Computed values

[r²SCAN] cubic double perovskite GaO6SbSr2: energy separation between the two highest valence bands = 0.00 eV